First-principles data

Compound	Space group	Case	Functional	Remark	net spin moment [μB/atom]
CrCu8	I4/mmm	-	r²SCAN	-	0.48
K2MnCl4Br2	I4/mmm	-1.2% equibiaxial strain in (001)	r2SCAN+SOC	-	0.33
PdNi2Ga	P4/mmm	-	WC	-	0.19
SrCuF4	I4/mcm	-	HSEsol	-	0.17
CaMnSi2O6	R-3	-3% uniaxial strain along [11-20], other dimensions held	r²SCAN	-	0.50
AgCuF6	P312	sheared by +2.4% between the [11-20] and [1-100] axes	LDA+U	-	0.00
ReWCr10	C2/m	-	optB88-vdW	doubtful: the run may have ended in a false, metastable or unconverged electronic or spin state	0.00
SrCoS2O8	C2/m	-	LDA+U	-	0.25
Mn2GaSi	Immm	-	GGA-PBEsol	-	1.00
CsErS2	R-3m	-	r2SCAN0	-	0.75
rock-salt CrC	-	-0.8% equibiaxial strain in (110)	GGA-PBEsol	-	0.33
FeNbF6	Fm-3m	-	MVS	-	0.38